Simulation summary

Task: estimate the result of a mean-field microkinetic model on r2SCAN+rVV10//rev-vdW-DF2 (worse than guessing on published processes) for thermal ALD of nickel on Ni(111) from nickelocene, then HI, then H2 (doses: 10 Pa for 2 s then 100 Pa for 10 s then 100 Pa for 10 s, with 5 s purges) (remark: this model missed its lab check; the model has no sink for the precursor's carbon, so any that stays limits growth; etching; that may be false, as this functional puts deposition too far uphill).
Answer: net areal density of Ni atoms added per cycle at 400 °C -1.6 atoms/nm²